Calculated properties

one extra H2O molecule (intact or dissociated into two OH groups) in amorphous In-Ga-Zn-O (In:Ga:Zn = 3:1:1), mean over sites next to voids; DD-PBE0 (remark: a learned potential made the glass; not checked against measurements, and a related check on crystals missed); energy as two hydroxyls less that as the whole molecule: -0.50 eV
one added water molecule (whole or as two hydroxyls) in amorphous Ga-Zn oxide (Ga:Zn = 1:1), at a site beside a void where it rests at charge 0 as two hydroxyls, with O bonded to Ga at 1.85 Å, Zn at 1.99 Å, Zn at 2.49 Å, and O bonded to Ga at 1.98 Å, Zn at 2.01 Å, Zn at 2.09 Å; HISS (remark: a learned potential made the glass; not checked against measurements, and a related check on crystals missed; one site in one model; includes a lasting rearrangement of the glass); energy as two hydroxyls less that as the whole molecule: -0.36 eV
one extra H2O molecule (intact or dissociated into two OH groups) in amorphous In-Ga-Zn-O (In:Ga:Zn = 1:3:6), at a site beside a void where it rests at charge 0 as two hydroxyls, with O bonded to Zn at 1.95 Å, Zn at 1.99 Å, Ga at 2.29 Å, and O bonded to Zn at 1.95 Å, Zn at 2.02 Å; r2SCAN (remark: a learned potential made the glass; not checked against measurements, and a related check on crystals missed; one site in one model); energy as two hydroxyls less that as the whole molecule: 0.00 eV
one added water molecule (whole or as two hydroxyls) in amorphous In-Ga oxide (In:Ga = 3:1), at a site beside a void where it rests at charge 0 as two hydroxyls, with O bonded to Ga at 1.94 Å, In at 2.18 Å, and O bonded to In at 2.21 Å, In at 2.23 Å; HISS (remark: a learned potential made the glass; not checked against measurements, and a related check on crystals missed; one site in one model); energy as two hydroxyls less that as the whole molecule: -1.15 eV